First-principles data

clean surface of Al2O3 in the amorphous phase, surface O atom (bonded to 2 Al, and to Ga of the adsorbate; level with the adsorbate-free surface's top heavy atom) beside intact adsorbed GaMe3, adsorbed at an areal density of 0.90/nm² by PBEsol ΔSCF on r2SCAN+rVV10 geometries (remark: its lab check passed, but had no case like this; one small patch, and a learned potential made the glass; partly dissociated, with a bond stretched by over 18%; at best metastable, as a reacted form is lower) -> core-level O 1s binding energy (from the vacuum level of the adsorbate-free surface, calibrated to one measured line) 536.55 eV, core-level O 1s binding-energy shift (relative to the substrate's own line) -0.34 eV
hydroxylated monoclinic ZrO2(-111), with 4.5 bridging OH per nm², C atom (in CH3AlCl; bonded to 3 H and Al) of the adsorbed product of the step O-H* + AlMe2Cl → O-AlMeCl* + CH4, coverage 0.75 per nm² by r2SCAN on r2SCAN+rVV10 geometries (remark: the product may have lower forms) -> Bader charge of C (ground state) -0.75 e, Bader charge of C (with the core hole, counting its charge) -1.39 e, adsorbate's gain of Bader electrons with the core hole (which overstates the charge transfer) 0.13
SiHI2* on Si-terminated PtSi(011) (b < a < c) at a preadsorbed Cl coverage of 6.3 nm⁻², slab cell with a surface area of 1.58 nm² by rev-vdW-DF2 (remark: this method missed its lab check on clean surfaces) -> formation energy (against HI(g), SiH4(g) and H2(g)) -1.35 eV, change in adsorption energy from the clean surface (positive if weaker) 1.30 eV
otherwise hydrogen-terminated Si(110) surface, band of the Si-H stretch of SiH bonded to Ge and two Si (one mode per cell) beside the reacting site before the step SiH3CH3(g) → SiH2CH3* + H* (at two bonded surface atoms (bare Ge and bare Ge)), 1.3 nm² per periodic cell by r2SCAN+rVV10 -> harmonic wavenumber 2129 cm-1, anharmonic wavenumber (Morse estimate) 2048 cm-1, harmonic wavenumber with D in place of H 1531 cm-1
hydroxylated anatase TiO2(001) slab with 4.7 terminally bound OH per nm² of surface, surface Ti atom (bonded to 6 O; 1.4 Å below the adsorbate-free surface's top heavy atom) beside the adsorbed product of the step O-Ti(OEt)3* + H2O → O-Ti(OH)(OEt)2* + EtOH (earlier: Ti(OEt)4 monomer binds at O-H and loses OEt as EtOH), adsorbed at an areal density of 0.78/nm² by r2SCAN+rVV10 (remark: the real surface's full reconstruction is left out; the product may have lower forms) -> shortest bond length Ti-O 1.78 Å, longest bond length Ti-O 2.44 Å
amorphous gallium-zinc oxide (5:1 Ga:Zn), Ga atom (bonded to 4 O; 3.08 Å from the defect) at an O vacancy holding two H (charge +2; as one H on metal and a hydroxyl; the missing O was bonded to 3 Ga; nearest metals Ga at 1.9 Å, Ga at 2.0 Å, Ga at 2.1 Å, Zn at 3.0 Å and Ga at 3.1 Å) by r2SCAN meta-GGA (remark: not checked against measurements; a learned potential made the glass; without the cell's charged background, about 0.2 eV higher per unit of positive charge; with the core hole its sign may differ) -> initial-state Ga 1s binding-energy shift (relative to its element's mean in the defect-free film) 0.23 eV, initial-state Ga 1s binding-energy shift (relative to the same atom without the defect) 0.08 eV
amorphous phase of In-Ga-Zn-O with 1:3:6 cation stoichiometry, Ga atom (neighbours O at 1.80, 1.86 and 1.92 Å; H at 1.62 Å; nearest metal Zn at 2.89 Å; 1.6 Å from the defect) at an O vacancy holding two H (charge +2; as one H on metal and a hydroxyl; the missing O was bonded to 1 Ga and 3 Zn; nearest metals Ga at 1.6 Å, Zn at 2.1 Å, Zn at 2.1 Å, Zn at 2.6 Å and In at 3.4 Å) by LAK on r2SCAN geometries (remark: such values missed their lab check; a learned potential made the glass) -> quadrupole coupling C_Q of ⁷¹Ga -17.8 MHz, field-gradient asymmetry η 0.83
Ga vacancy near the interface between HfO2 and GaAs(110), GaAs side of interface 2, 5.0 Å in, lower GaAs (110) face against HfO2, 4 As first neighbours by TASK (remark: one site in one model; the defect moves or rebonds away from this site; the same calculation in HSE06 missed its lab check) -> effective correlation energy U (charge +2) -0.56 eV, effective correlation energy U (charge +1) 1.41 eV
amorphous gallium-zinc oxide (2:1 Ga:Zn), O atom (bonded to 2 Ga and 2 Zn at 1.89 to 2.25 Å), quenched structure 6, no defects by HSE06 on r2SCAN geometries (remark: such values missed their lab check; a learned potential made the glass) -> quadrupole coupling C_Q of ¹⁷O 2.86 MHz
initially clean bixbyite Y2O3(111) with 0.5 O atoms per nm² each replaced by 2 Br, 1.94 nm² slab cell by RPBE//r2SCAN+rVV10 -> shift of the vacuum level from the unmodified surface (against the potential deep in the slab) 0.38 eV
gaseous Ru(HCOO)Cl3 by PW6B95-D3(BJ)//ωB97X-V -> energy of the singlet relative to the triplet 5.8 kJ/mol, energy of the quintet relative to the triplet 23.3 kJ/mol
SiCl4(a) → SiCl3(a) + Cl(a) on Si-terminated t-WSi2(112) predosed to a coverage of 6.4 Br atoms/nm², slab cell with a surface area of 1.24 nm² by harmonic transition-state theory on RPBE//rev-vdW-DF2 (remark: the layer has a lower arrangement that the search missed; the surface itself rearranges; counts from the reactant's rearranged layer; the top may be too high, as its layer is in a higher form than the reactant's; may be too fast, as any rise to the separated fragments isn't counted) -> log10 of the reaction probability per collision from the gas (300 °C, if the layer doesn't block it) -35.6